formula & space group & system & functional & ionization energy [eV] \\
\hline
RbNaPb$_{2}$As$_{2}$ (11$\bar{2}$0) surface & P3m1 & 8.5 Å thin film & DFT-PBEsol & 3.33 \\
Pb3SSeTe & C2/m & (100) surface, 19.5 Å film & hybrid DFT (HSE06) & 4.69 \\
rock-salt SnTe & Fm-3m & (11-20) surface, 4.4 Å film & DFT (r2SCAN) & 4.52 \\
LaTaN$_{2}$O (010) surface & Pbcm & 11.2 Å thin film & HISS & 6.14 \\